| crystal | symmetry | system | functional | calculated band-gap energy [eV] |
|---|---|---|---|---|
| BPS3 | P213 | start: r²SCAN | GW (G₀W₀@r2SCAN) | 4.29 |
| InOsLa$_6$Ge | Immm, no. 71 | - | r²SCAN | 0.00 |
| CdGeI4 | C2/m | - | HSE06 | 2.72 |
| BeNaP | P4/nmm, no. 129 | - | HSEsol | 2.16 |